r2SCAN+rVV10 gives C14H14Cu2I2N4 in P-1 an effective hole mass along a direction 7° from the a axis of 5.5 m_0, an effective hole mass along a direction tilted 14° from the normal to the a–b plane of 8.9 m_0 and a hole mass mh at 22 degrees from [01−1] of 36 m_0.

r2SCAN predicts that KCoVSe3 in P21/m has a hole mass along the b-axis of 1.5 m_0 and an effective hole mass along a direction 10° from the a axis of 23 m_0.

r2SCAN+U predicts that Li4FeSi2O7 in Cc has a hole mass along the b-axis of 38 m_0.

r2SCAN gives 4H-AlN in P63mc a hole effective mass in the ab plane of 4.2 m_0 and a hole eff. mass (c direction) of 0.63 m_0.

r2SCAN predicts that SrMnS2 in Cmcm has a hole eff. mass (c direction) of 0.78 m_0, a m*h,a of 3.8 m_0 and a hole mass along the b-axis of 10 m_0.

r2SCAN+rVV10 gives Ge2 Se5 Sr2 in P21/c an effective hole mass along a direction 14° from the a axis of 0.76 m_0, an effective hole mass along a direction tilted 14° from the normal to the a–b plane of 1.6 m_0 and a hole mass along the b-axis of 4.2 m_0.

r2SCAN+rVV10 predicts that K3 Lu1 P2 in Ibam has a hole eff. mass (c direction) of 0.54 m_0, a m*h,a of 2.0 m_0 and a hole mass along the b-axis of 15 m_0.

r2SCAN+rVV10 gives Li2In2TeSe3 in C2 an effective hole mass along a direction 17° from the a axis of 0.33 m_0, a hole mass along the b-axis of 1.1 m_0 and an effective hole mass along a direction tilted 17° from the normal to the a–b plane of 4.1 m_0.